DFT results

With DFT (r2SCAN), we obtain for La4NiIn12 (space group Im-3m) a formation enthalpy of -0.57 eV atom⁻¹. Calculations on Na2TeO4 (space group Pbcn) with DFT (r2SCAN) yield a G of 34.9 GPa, a Young's modulus (Y) of 90.2 GPa, a lateral contraction ratio ν of 0.29, a theoretical density of 4.34 g/cm^3, a hydrostatic bulk modulus of 69.8 GPa and a Ranganathan–Ostoja-Starzewski anisotropy index of 1.1. As measured, it has a density of 4.28 g/cm³ (orthorhombic, measured density). Calculations on orthorhombic PrMgRh (space group Pnma, orthorhombic) with DFT (r2SCAN) yield an electron occupation of the 5d subshell per praseodymium atom of 2.4, a band center ε_5d − EF of occupied Pr states of -2.16 eV, an electron occupation of the 4d subshell per rhodium atom of 8.7 and a band center ε_4d − EF of occupied Rh states of -2.21 eV. With DFT (r2SCAN), we obtain for tetragonal MnCu3 (space group I4/mmm, tetragonal) a formation enthalpy of -0.02 eV atom⁻¹. With DFT (r2SCAN), we obtain for tetragonal TaNi2Ru (space group I4/mmm, tetragonal) an optical reflectivity R at 450 nm of 61 %, an optical reflectivity R at 550 nm of 57 %, an optical reflectivity R at 633 nm of 56 % and an optical reflectivity R at 650 nm of 57 %. With DFT (r2SCAN), we obtain for tetragonal MgIn15Sn4 (space group P4/mmm, tetragonal) a theoretical band gap of 0.00 eV. With r2SCAN+U, we obtain for triclinic Ba2V3HP6O22 (space group P-1, triclinic) an effective mass of electrons along the crystallographic a axis of 28 m0. Calculations on monoclinic C5H5CuIN3O2 (space group P2_1/c, monoclinic) with r2SCAN+rVV10 yield a NN Cu–I separation of 2.60 Å. With DFT (r2SCAN), we obtain for NdZn11 (space group I41/amd) a mean Nd Bader volume of 20.7 Å3 and a mean Zn Bader volume of 15.0 Å3. Calculations on Ti4CSe5 (space group C2/m) with DFT (r2SCAN) yield a bare Drude plasma energy of 2.50 eV, a minimum unscreened plasma energy over polarizations of 1.15 eV, a lowest plasmon energy of 20.30 eV, a solar energy absorption of an opaque layer of 57 %, a luminous transmittance of a 10 nm thick film of 41 % and an energy width ΔE of the hyperbolic window of 0.08 eV. With DFT (r2SCAN), we obtain for tetragonal NiPdAl2 (space group P4/mmm, tetragonal) a mean ε2 over 800–2500 nm (interband only, no Drude term) of 2.0. With DFT (r2SCAN), we obtain for CoIr2 (space group P-3m1) a mean atomic volume of 13.3 Å3/atom.